Calculated properties

* amorphous InGaZnO4 of low density (5.24 g/cm³), O atom (neighbours Ga at 1.86 Å (which has 4 O), In at 2.20 Å (5 O), In at 2.32 Å (5 O), In at 2.43 Å (5 O); 2.75 Å from the defect) at an O vacancy holding one H (charge +1; as H on metal; the missing O was bonded to 1 In, 1 Ga and 1 Zn; nearest metals Zn at 1.8 Å, In at 2.0 Å, Ga at 2.8 Å, Zn at 3.0 Å and Zn at 3.3 Å): HSE06 on r2SCAN geometries (remark: such values missed their lab check; a learned potential made the glass; the structure isn't a minimum in HSE06; the sign means little, as η is near 1) C_Q (e²qQ/h) of ¹⁷O 3.39 MHz, η<sub>Q</sub> 0.97